Task: estimate the HISS result for a (100)-cut slab of Au2BaMgZn (~9 Å thick, outermost Au replaced by Pd).
Answer: electron work function 3.23 eV

Task: estimate the DFT-PBEsol result for the (110) surface of MgAgBi (F-43m) (16.4 Å film).
Answer: electron work function 4.11 eV

Q: What does r²SCAN+rVV10 give for Ge2Sb4STe7 (Cm)?
A: The a is 7.279 Å, the unit-cell edge length b is 4.201 Å and the length of lattice vector c is 27.56 Å.

Task: estimate the DFT-PBEsol result for a cobalt substitutional on palladium in tetragonal Fe2MnNi7Pd2 (P-4m2) (1/8 substitution).
Answer: substitutional energy 0.16 eV